Computed values

*CHCHCCHCHCHCC + *O → *CHCHCCCHCHCC + *OH on Rh(100) by RPBE//rev-vdW-DF2 → ΔE‡ from the separately adsorbed reactants 1.37 eV